Computed values

Ba2O8TeW (I-4) was studied in PBE, where its mixing enthalpy with respect to I41/a BaWO4 and I41/a BaTeO4 equals 0.441 meV/atom.